First-principles data

formula; space group; functional; result
HfZr2N4; I-42d; PBEsol; "crystal density 6.416 g/cc; mean NN distance 2.047 angstrom; a-axis lattice constant 7.604 angstrom; lattice constant c 7.464 angstrom; Hf–neighbour distance averaged over the 4 closest atoms 2.042 angstrom; Zr–neighbour distance averaged over the 4 closest atoms 2.064 angstrom"
Sn2PbSi3Ge6; Cm; PBEsol; "crystal density 5.316 g/cc; mean NN distance 2.487 angstrom; a-axis lattice constant 13.69 angstrom; unit-cell edge length b 4.130 angstrom; lattice constant c 11.77 angstrom; conventional-cell β 115.2 degrees"
Co2RuNi2Si10; Imm2; PBE; "crystal density 5.078 g/cc; mean NN distance 2.332 angstrom; a-axis lattice constant 3.811 angstrom; unit-cell edge length b 5.505 angstrom; lattice constant c 19.24 angstrom; Co–neighbour distance averaged over the 8 closest atoms 2.325 angstrom"
SnSiGeC; Imm2; PBE; "crystal density 5.217 g/cc; mean NN distance 2.015 angstrom; a-axis lattice constant 3.151 angstrom; unit-cell edge length b 11.83 angstrom; lattice constant c 7.908 angstrom; Ge–neighbour distance averaged over the 4 closest atoms 2.593 angstrom"